DFT results

ωB97M-V//ωB97X-D3(BJ) predicts that BiI3 → BiI2 + I (gas phase) (remark: not checked against measurements) has a bond cleavage energy at 0 K of 1.78 eV.

r2SCAN-D4//ωB97X-D3(BJ) gives Ru(C6H6)(C4H6) → Ru(C4H6) + C6H6 (gas phase) (ligand: butadiene) (remark: not checked against measurements) a bond cleavage energy at 0 K of 3.10 eV.

r2SCAN-D4//ωB97X-D3(BJ) gives PtCl(CO)2 → Pt(CO)2 + Cl (gas phase) (remark: not checked against measurements) a bond cleavage energy at 0 K of 2.31 eV.

CCSD(T)//ωB97X-D3(BJ) gives ZrO(OH) → ZrO + OH (gas phase) (remark: not checked against measurements; a ground state's spin is unsure) a bond cleavage energy at 0 K of 5.11 eV.

CCSD(T)//ωB97X-D3(BJ) gives the gas-phase dissociation Al(NMe2) → Al + NMe2 (remark: not checked against measurements) a bond cleavage energy at 0 K of 3.81 eV.

r2SCAN-D4//ωB97X-D3(BJ) gives the gas-phase dissociation MoCpCl(CO)2 → MoCl(CO)2 + Cp (remark: not checked against measurements; a ground state's spin is unsure) a bond cleavage energy at 0 K of 3.88 eV.

B2GP-PLYP-D3(BJ)//ωB97X-D3(BJ) gives the gas-phase dissociation ZrCl(OH)3 → ZrCl(OH)2 + OH (remark: not checked against measurements) a bond cleavage energy at 0 K of 5.41 eV.

PBE0-D3(BJ)//ωB97X-D3(BJ) gives NbOBr2 → NbOBr + Br (gas phase) (remark: not checked against measurements) a bond cleavage energy at 0 K of 4.13 eV.

CCSD(T)//ωB97X-D3(BJ) gives the gas-phase dissociation IrCl3(OH) → IrCl2(OH) + Cl (remark: not checked against measurements; a ground state's spin is unsure) a bond cleavage energy at 0 K of 2.28 eV.

B2GP-PLYP-D3(BJ)//ωB97X-D3(BJ) predicts that AsOI2 → AsOI + I (gas phase) (remark: not checked against measurements) has a bond cleavage energy at 0 K of 0.32 eV.

PBE0-D3(BJ)//ωB97X-D3(BJ) gives the gas-phase dissociation TiF3(NMe2) → TiF3 + NMe2 (remark: not checked against measurements) a bond cleavage energy at 0 K of 3.08 eV.

B2GP-PLYP-D3(BJ)//ωB97X-D3(BJ) predicts that the gas-phase dissociation PH2(OSiMe3) → PH(OSiMe3) + H (remark: not checked against measurements) has a bond cleavage energy at 0 K of 3.15 eV.